perovskite-type CaTiO₃ with 2 Gd and 1 vacancy, both on the Ca sublattice, per 8 formula units, lowest arrangement found, stress-free, space group Pm, pseudocubic axes a ≤ b ≤ c by LDA (remark: not checked against measurements; the perovskite cell's tilts and polarity may come from its cation order; includes local shifts around the defects) → mean polar displacement of Ti along a 0.000 Å, mean polar displacement of Ti along b 0.026 Å, mean polar displacement of Ti along c 0.074 Å
perovskite-type BaTiO₃ with 2 Gd and 1 vacancy, both on the Ba sublattice, per 8 formula units, lowest arrangement found, stress-free, space group P4mm, pseudocubic axes a ≤ b ≤ c by GGA-PBEsol (remark: not checked against measurements; functionals give different forms of the perovskite cell; includes local shifts around the defects) → mean polar displacement of Ti along a 0.000 Å, mean polar displacement of Ti along b 0.000 Å, mean polar displacement of Ti along c 0.292 Å
V/Li co-substituted anatase TiO₂ with 3 V and 1 Li on the Ti sublattice per 16 f.u., lowest arrangement found, stress-free, space group P1, the ideal anatase cell's axes a ≤ b by LDA (remark: not checked against measurements; includes local shifts around the defects) → mean polar displacement of Ti along a 0.003 Å, mean polar displacement of Ti along b 0.010 Å, mean polar displacement of Ti along c 0.009 Å
8-formula-unit BaTiO₃ perovskite supercell with 2 Pb substituted for Ba, one quasi-random cell, stress-free, space group Cm, pseudocubic axes a ≤ b ≤ c by LDA (remark: not checked against measurements; includes local shifts around the defects) → mean polar displacement of Ti along a 0.048 Å, mean polar displacement of Ti along b 0.048 Å, mean polar displacement of Ti along c 0.133 Å
perovskite BaTiO3 with 6 La for Ba and 6 Al for Ti in 8 formula units, one quasi-random cell, stress-free, space group Ama2, pseudocubic axes a ≤ b ≤ c by GGA-PBEsol (remark: not checked against measurements; includes local shifts around the defects) → mean polar displacement of Ti along a 0.000 Å, mean polar displacement of Ti along b 0.006 Å, mean polar displacement of Ti along c 0.006 Å, ionic polarization from formal charges 0.6 μC/cm²
TiO₂ in the rutile structure with Ti partially replaced by Zn and Ta (1 and 2, respectively, in 16 formula units), lowest arrangement found, stress-free, space group Cm, the ideal rutile cell's axes a ≤ b by r²SCAN+rVV10 (remark: not checked against measurements; the rutile cell can't hold a distortion that may lower it; functionals disagree on how polar it is; undoped rutile TiO2 comes out much too soft; includes local shifts around the defects) → mean polar displacement of Ti along a 0.009 Å, mean polar displacement of Ti along b 0.009 Å, mean polar displacement of Ti along c 0.017 Å
PbTiO₃ perovskite, (111) film at 0% biaxial strain, space group Cm, pseudocubic axes a ≤ b ≤ c by GGA-PBEsol (remark: not checked against measurements) → mean polar displacement of Ti along a 0.012 Å, mean polar displacement of Ti along b 0.012 Å, mean polar displacement of Ti along c 0.272 Å
TiO₂ in the rutile structure with Ti partially replaced by Zn and W (1 and 1, respectively, in 16 formula units), lowest arrangement found, stress-free, space group Fmm2, the ideal rutile cell's axes a ≤ b by LDA (remark: not checked against measurements; undoped rutile TiO2 comes out much too soft; includes local shifts around the defects) → mean polar displacement of Ti along a 0.000 Å, mean polar displacement of Ti along b 0.000 Å, mean polar displacement of Ti along c 0.004 Å, ionic polarization from formal charges 0.2 μC/cm²
8-formula-unit CaTiO₃ perovskite supercell with 6 Nd substituted for Ca and 6 Al for Ti, one quasi-random cell, stress-free, space group Pm, pseudocubic axes a ≤ b ≤ c by LDA (remark: not checked against measurements; includes local shifts around the defects) → mean polar displacement of Ti along a 0.000 Å, mean polar displacement of Ti along b 0.047 Å, mean polar displacement of Ti along c 0.054 Å, ionic polarization from formal charges 0.7 μC/cm²
8-formula-unit SrTiO₃ perovskite supercell with 4 Ba substituted for Sr, one quasi-random cell, (111) film at 0% biaxial strain, space group Cc, pseudocubic axes a ≤ b ≤ c by GGA-PBEsol (remark: not checked against measurements; for one orientation of the dopants; omits the quantum motion that keeps real SrTiO3 non-polar; includes local shifts around the defects) → mean polar displacement of Ti along a 0.071 Å, mean polar displacement of Ti along b 0.078 Å, mean polar displacement of Ti along c 0.078 Å
TiO₂ in the rutile structure with Ti partially replaced by Lu and Ta (1 and 1, respectively, in 16 formula units), lowest arrangement found, stress-free, space group Cm, the ideal rutile cell's axes a ≤ b by GGA-PBEsol (remark: not checked against measurements; the rutile cell can't hold a distortion that may lower it; functionals disagree on how polar it is; undoped rutile TiO2 comes out much too soft; includes local shifts around the defects) → mean polar displacement of Ti along a 0.007 Å, mean polar displacement of Ti along b 0.007 Å, mean polar displacement of Ti along c 0.066 Å, ionic polarization from formal charges 12.0 μC/cm²
perovskite CaTiO3 with 1 Zn for Ti and 2 Nb for Ti in 8 formula units, lowest arrangement found, stress-free, space group P1, pseudocubic axes a ≤ b ≤ c by r²SCAN+rVV10 (remark: not checked against measurements; includes local shifts around the defects) → mean polar displacement of Ti along a 0.024 Å, mean polar displacement of Ti along b 0.008 Å, mean polar displacement of Ti along c 0.045 Å
anatase-phase TiO₂ in which 1 Zn and 2 Sb replace Ti atoms in a cell of 16 formula units, lowest arrangement found, stress-free, space group C2, the ideal anatase cell's axes a ≤ b by r²SCAN+rVV10 (remark: not checked against measurements; includes local shifts around the defects) → mean polar displacement of Ti along a 0.010 Å, mean polar displacement of Ti along b 0.010 Å, mean polar displacement of Ti along c 0.000 Å, ionic polarization from formal charges 1.7 μC/cm²
8-formula-unit CaTiO₃ perovskite supercell with 2 Nd substituted for Ca and 2 Al for Ti, one quasi-random cell, stress-free, space group Pm, pseudocubic axes a ≤ b ≤ c by GGA-PBEsol (remark: not checked against measurements; the perovskite cell's tilts and polarity may come from its cation order; includes local shifts around the defects) → mean polar displacement of Ti along a 0.000 Å, mean polar displacement of Ti along b 0.019 Å, mean polar displacement of Ti along c 0.012 Å